When the Lu–Re pair (neutral atoms, isolated) (lowest state found, referenced to the free atoms) is calculated with scalar-relativistic ωB97M-V (remark: not checked against measurements), the V(r = 0.4 Å) is 10124.4 eV, the V(r = 0.45 Å) is 7056.9 eV, the V(r = 0.5 Å) is 4964.1 eV, the V(r = 0.6 Å) is 2521.9 eV, the V(r = 0.7 Å) is 1348.7 eV and the V(r = 0.8 Å) is 758.2 eV. When the reaction Si-Si + HBr → Si-Br + H-Si of one molecule with one Si-Si bond in x = 1.75 composition of a-SiOₓ modeled by Si40O70 (attack on Si bonded to 3 O and 1 Si at one representative 2.32 Å bond, displacing Si bonded to 2 O and 2 Si at 106°, 106° and 117° to the breaking bond) is calculated with PBE0-D3(BJ) on r2SCAN+rVV10 geometries (remark: not checked against measurements; the glass is a bond-switching model), the pre-reactive complex energy relative to the separated reactants (free molecule and empty glass) is 1.70 eV.